DFT results

When a symmetric [1$\bar{1}$0] tilt grain boundary on the (112) plane of C11b MoSi$_{2}$ containing Al in place of Mo (GB solute coverage = 2.44 atoms nm⁻²) is calculated with DFT-r2SCAN, the minimum Al–Si separation is 2.65 angstrom and the extra boundary-normal displacement of the grains compared with the clean boundary (positive = expansion) is 0.13 angstrom.